Calculated properties

- BaNa2GeSSe3 (space group Cm), +1% biaxial strain in the (001) plane: LMBJ hole mass (harmonic mean over directions) 1.339 m_e
- tetragonal Co<sub>2</sub>UGe<sub>2</sub> (space group I4/mmm): DFT-HSE06 density of states within about 0.2 eV of the Fermi level 0.509 states/eV per atom, spin polarisation near the Fermi level -38.82 %, largest spin moment on one atom 2.011 μB
- tetragonal BeMgSi<sub>2</sub>As<sub>4</sub> (space group I-4), under biaxial strain of -1% in the (001) plane: DFT-r2SCAN (remark: doubtful) mean electron effective mass 0.36 electron masses
- monoclinic VHf<sub>3</sub>O<sub>8</sub> (space group Pm): DFT-HSE06 largest spin moment on one atom 0.983 μB
- Hf2ZrCrN4 (space group Pmmm): DFT-PBEsol formation energy -1.5 eV per atom
- trigonal Al<sub>3</sub>Ti<sub>9</sub>CN<sub>2</sub> (space group P-3m1): optPBE-vdW (remark: doubtful: it includes the strain energy of another functional's geometry) formation energy -0.9 eV per atom
- BaSr3S4 (space group P4/mmm): AM05 (remark: without LO-TO splitting) highest zone-center phonon frequency 252 cm⁻¹
- Ba6CaAu (space group I4/mmm): r2SCAN+rVV10 density of states within about 0.2 eV of the Fermi level 1.210 states/eV per atom
- Ti6ZnSn (space group P4/mmm), -2% uniaxial strain along [001]: DFT-r2SCAN lattice constant a 4.096 Å, lattice constant c 16.13 Å, density 5.784 g/cm³, mean distance to the nearest neighbour 2.848 Å, shortest distance from Zn to its first shell of neighbours 2.815 Å, longest distance from Zn to its first shell of neighbours 2.896 Å
- trigonal Al<sub>3</sub>B<sub>3</sub>Sb<sub>4</sub>As<sub>2</sub> (space group P3m1): PET-OMAD-S (machine-learned potential) (remark: without LO-TO splitting) highest zone-center phonon frequency 596 cm⁻¹
- cubic Ag<sub>3</sub>TeSe<sub>4</sub> (space group Pm-3m), C2/m ordering, 50% unlike pairs: DFT-r2SCAN density of states within about 0.4 eV of the Fermi level 0.441 states/eV per atom, energy relative to the C2/m order with 42% unlike pairs -10.68 meV/atom
- orthorhombic PtTi<sub>2</sub>SiGe (space group Immm): DFT-PBEsol bulk modulus 172 GPa
- rhombohedral Ga<sub>5</sub>In<sub>2</sub>PSb<sub>6</sub> (space group R3m), [0001] axis strained uniaxially by +3.6%: CHGNet 0.3.0+D3(BJ) (machine-learned potential) (remark: doubtful: it relaxed to a cell whose proportions differ from the given one's by over 8%) volume 28 Å³ per atom
- tetragonal SbAl<sub>4</sub>N<sub>2</sub>As<sub>3</sub> (space group I-4m2): PET-MAD-S 1.6 (machine-learned potential) lowest optical phonon at the zone centre (negative if imaginary) -34.46 cm⁻¹
- tetragonal Ni<sub>2</sub>PtSi<sub>6</sub> (space group I4/mmm): WC calculated band gap 0.0 eV
- trigonal GeTi<sub>4</sub>S<sub>7</sub>Se<sub>3</sub> (space group P3m1), at the lattice parameters of GeSn<sub>4</sub>S<sub>7</sub>Se<sub>3</sub>: DFT-HSE06 calculated smallest direct gap 0.748 eV